Computed values

In3AlO6 (Cm)
functional: PBEsol
electron effective mass m*: 0.19 m₀

PbBi2TiO6 (R3), +2% biaxial strain in the (0001) plane, other dimensions held
functional: PBEsol
remark: doubtful
electron effective mass m*: 0.97 m₀